Simulation summary

Crystal & System & Theory & Remark & Impurity segregation energy with respect to a substitutional lattice site in bulk NiSi (negative if bound) [eV] \\
\hline
C_Si at the (011) twin boundary of MnP-type NiSi & X_Si substitutional at the GB, distance to GB plane 2.0 Å, one X atom per 0.66 nm² & r²SCAN & not checked against measurements & -0.35 \\